Calculated properties

PBEsol predicts that MgCdAl4O8 (F-43m) (on the lattice of MgZnAl4O8) has an average distance from each atom to its closest neighbor of 1.909 Å and a mean distance d_avg of the 4 nearest atoms from the Cd site of 2.030 Å.